DFT results

At the r²SCAN level, a Zn atom (bonded to 3 O; 3.64 Å from the defect) at an O vacancy (charge 0; the missing O was bonded to 1 In and 1 Ga; nearest metals In at 1.6 Å, Ga at 1.6 Å, In at 3.2 Å, Zn at 3.6 Å and Ga at 3.8 Å) in amorphous InGaZnO4 of low density (4.75 g/cm³) (remark: such values missed their lab check; a learned potential made the glass) shows a C_Q(⁶⁷Zn) of 51.0 MHz and an electric field gradient asymmetry parameter of 0.49.